First-principles data

transition-state theory on optB88-vdW//r2SCAN+rVV10 (no better than guessing on published processes) predicts that the initial uptake of methoxo(methyl)bis(methylcyclopentadienyl)hafnium with no inhibitor on amorphous MoO3 with 4.1 OH per nm² (a model of molybdenum's native oxide) versus amorphous SiO2 with 4.1 OH per nm² (precursor at 10 Pa) (remark: r2SCAN+rVV10 missed its lab check on sticking probabilities; first steps on ideal surfaces, not a film's selectivity; one patch of a glass that a learned potential made; the reference surface relaxed to a lower form; the slab has a lower form; this approach missed its lab check on selectivity; uptake on oxidised Mo is rough) has a lg of the uptake rate on surface-oxidised Mo relative to that on SiO2, at 150 °C of 0.0, a lg of the uptake rate on surface-oxidised Mo relative to that on SiO2, at 250 °C of 0.0 and a lg of the uptake rate on surface-oxidised Mo relative to that on SiO2, at 350 °C of -0.1.